Simulation summary

Si(111) surface with each topmost Si atom bonded to one Br atom, etch step (*Si)3SiBr + MeOH(g) → (*Si)3Si(OCH3) + HBr(g) (MeOH replacing Br), 1.15 nm² cell
functional: r2SCAN+rVV10
bond length d_Si–O in the product for the bond formed in the reaction: 1.62 Å

hydroxylated α-cristobalite SiO2(101) (single silanols, 4.9 OH/nm²), reaction Si-O-H* + SiH(NMe2)3 → Si-O-SiH(NMe2)2* + HNMe2 (next cycle's ligand exchange; following O-H* + SiCl4 → O-SiCl3* + HCl and then O-SiCl3* + H2O → O-SiCl2(OH)* + HCl and then O-SiCl2(OH)* + H2O → O-SiCl(OH)2* + HCl and then O-SiCl(OH)2* + H2O → O-Si(OH)3* + HCl; the grafted Si is bonded to one O of the surface), 1.63 nm² cell
functional: r2SCAN+rVV10
d_Si–O (newly formed bond, final state): 1.66 Å

Ge(100)-(2×1) with one OH and one H per dimer, all OH on the same side of the dimer row, reaction O-H* + Si2Cl6 → O-Si(SiCl3)Cl2* + HCl (first ligand exchange; SiCl3 = trichlorosilyl), 1.28 nm² cell
functional: r2SCAN+rVV10
d_Si-O (new bond, final state): 1.59 Å

GaN(0001), with OH on three in four of the top Ga atoms and H2O on the rest, reaction O-H* + Si2Cl6 → O-Si(SiCl3)Cl2* + HCl (first ligand exchange; SiCl3 = trichlorosilyl), 1.05 nm² cell
functional: r2SCAN+rVV10
remark: the polar slab has an unscreened field
d_Si-O (new bond, final state): 1.58 Å